Formula, Case, Method, Remark, IR intensity per cell with the field normal to the surface [km/mol]
amorphous SiO2 with 4.1 OH per nm², "band of the rock of CH3 bonded to C (mixed with the C-C stretch of CH2 bonded to C and Si; wag of CH2 bonded to C and Si; the lower in wavenumber of 2 such; one mode per cell) at the reacting site before the step O-H* + O-Si(nPr)Cl2* → (O)2Si(nPr)Cl* + HCl (earlier: Si(nPr)Cl3 binds at O-H and loses Cl as HCl), 1.5 nm² cell", GGA-PBEsol, "not checked against measurements; one small patch, and a learned potential made the glass", 17
amorphous HfO₂ surface carrying 6.7 × 10¹⁴ OH/cm², "band of the antisymmetric deformation of CH3 bonded to Si (6 modes per cell) at the reacting site after the step O-H* + SiMe3(NMe2) → O-SiMe3* + HNMe2, 1.2 nm² cell", GGA-PBEsol, "not checked against measurements; one small patch, and a learned potential made the glass; the product may have lower forms", 8.7
bare Mo(110), "band of the twist of CH2 bonded to two Mo and N (one mode per cell) at the reacting site after the step NMe2* → MeN=CH2* + H* (earlier: NMe2 is adsorbed alone), 1.1 nm² cell", GGA-PBEsol, not checked against measurements; the product may have lower forms, 1.4
H–Si(100)(2×1) with one Si–H bond per dimer atom, "band of the N-C stretch of CH2 bonded to C and N (mixed with the rock of CH3 bonded to C; the higher in wavenumber of 2 such; one mode per cell) at the reacting site after the step Si-H* + Hf(NEt2)4 → Si-Hf(NEt2)3* + HNEt2, 1.2 nm² cell", rev-vdW-DF2, not checked against measurements; the product may have lower forms, 0.1